Simulation summary

rhombohedral Al6BP7 (R3m), neutral P_i defect, 42-atom cell, chemical potentials of the pure elements
functional: GGA-PBEsol
remark: doubtful: a reported test of magnetic order or of stability may not show what is said of it
defect formation energy: -0.06 eV

α-MgLiN (F-43m), neutral v_Li defect, 48-atom cell, chemical potentials of the pure elements
functional: mBEEF
defect formation energy: 2.23 eV